Simulation summary

Compound, Space group, System, Theory, Remark, Result
Mo₃Cr, Immm, +1% isotropic strain within the (001) plane, SevenNet-0 (machine-learned potential), doubtful: it relaxed to a cell whose proportions differ from the given one's by over 8%, E(ε) − E(0) 1.911 meV per atom; average in-plane stress (tensile positive) 2.070 GPa
magnesium cyanamide, R3̄m, -1% strain applied along the [0001] axis, r²SCAN, -, E(ε) − E(0) 1.315 meV per atom; uniaxial stress (tension positive) -3.716 GPa
CdGa₄P₄Se, R3m, +0.5% strain applied along the [0001] axis, r2SCAN+SOC, -, E(ε) − E(0) 0.256 meV per atom; uniaxial stress (tension positive) 0.763 GPa
Cs₂HgClBr₃, Immm, "(100) plane strained biaxially by +1%, remaining dimensions unchanged", PET-OMAD-S (machine-learned potential), -, E(ε) − E(0) 0.898 meV per atom; average in-plane stress (tensile positive) 0.366 GPa
Mg₂CdHgZn₂Te₆, P2, +1.2% isotropic strain within the (001) plane, r²SCAN, -, E(ε) − E(0) 2.194 meV per atom; average in-plane stress (tensile positive) 0.991 GPa
Sb₂SnSe₅, P1, -1.6% isotropic strain within the (001) plane, rVV10, -, E(ε) − E(0) 1.106 meV per atom; average in-plane stress (tensile positive) -0.338 GPa
Z-phase TaCrN, -, +1.5% isotropic strain within the (001) plane, MACE-MPA-0 (machine-learned potential), -, E(ε) − E(0) 7.856 meV per atom; average in-plane stress (tensile positive) 7.302 GPa
BaSrMgB2S6, Cm, +1% biaxial strain in the (100) plane, GGA-PBEsol, -, E(ε) − E(0) 1.446 meV per atom; average in-plane stress (tensile positive) 1.075 GPa